Simulation summary

Formula	Case	Method	Re–Cl bond length (additional bond between the reactants) [Å]	MBO of the extra Re–Cl bond between the two reactants	sum of Hirshfeld atomic charges Σq over the fragment from reactant 1 [e]	Summed atomic spin populations Σρ_spin of the reactant 1 fragment
the product complex of the gas-phase abstraction ReCl5 + SiCl3 → ReCl4 + SiCl4	quartet	ωB97X-V	2.76	0.24	-0.33	2.97